Calculated properties

- C₁₂H₂F₈N₂S₄ (P2₁/c, #14): r2SCAN+rVV10 formation energy from the elements -0.48 eV atom⁻¹
- ScZrAg6 (C2/m): DFT (r2SCAN) R(450 nm) 43 %, R(550 nm) 43 %, R(633 nm) 52 %, R(650 nm) 54 %
- ordered Cs₀.₅Li₀.₅AcO₂ (Cmcm, #63): DFT (r2SCAN) average atomic basin volume of cesium from Bader analysis 34.4 Å3, average atomic basin volume of lithium from Bader analysis 3.2 Å3, average atomic basin volume of actinium from Bader analysis 23.1 Å3, average atomic basin volume of oxygen from Bader analysis 17.9 Å3
- InCu₃Ba₄ (Pmm2, #25): DFT (r2SCAN) formation energy from the elements -0.09 eV atom⁻¹
- Y₃Se (P6̄m2, #187): r2SCAN+rVV10 minimum yttrium–selenium bond distance d_min 2.91 Å, shortest Y–Y bond length 3.59 Å
- Ce₂Si₇ (Cmmm, #65): DFT (r2SCAN) partial DOS of Ce 5d states at E_F per eV and Ce atom 0.39, partial DOS of Ce 4f states at E_F per eV and Ce atom 1.82, partial DOS of Si 3p states at E_F per eV and Si atom 0.25
- YPmNa₂Te₄ (P2/m, #10): r2SCAN+rVV10 electric field gradient V_zz at Y -0.40 ×10²¹ V/m², quadrupole asymmetry parameter for yttrium 0.76
- SnZnGe₂O₆ (C2/c, #15): DFT (r2SCAN) electric field gradient V_zz at Zn 10.6 ×10²¹ V/m², quadrupole asymmetry parameter for zinc 0.64, Zn quadrupolar coupling constant C_Q (absolute value) 31.4 MHz, highest NQR transition frequency for Zn 8.81 MHz, electric field gradient V_zz at Sn -22.4 ×10²¹ V/m², quadrupole asymmetry parameter for tin 0.45
- VU₂Na₃Se₆ (C2/m, #12): DFT (r2SCAN) mean atomic volume 25.1 Å^3/atom
- CoNi₂Se₂ (Ibam, #72): DFT (r2SCAN) mean atomic volume 13.8 Å^3/atom
- RhNi₂Sb₆ (P3̄1m, #162): DFT (r2SCAN) lightness in the CIE L*a*b* color space 85, CIE a* -2, CIE b* 0.00, CIELAB chroma 2
- AuPt₂LaSi (P4/nmm, #129): DFT (r2SCAN) (remark: metallic, and in good metals electrons carry most of the heat) ratio of bulk modulus to shear modulus 5.46, longitudinal sound velocity 3.66 km/s, v_t 1.40 km/s, mean sound velocity v_m 1.59 km/s, T_Debye 176 K, minimal lattice thermal conductivity (k_min) 0.50 W/mK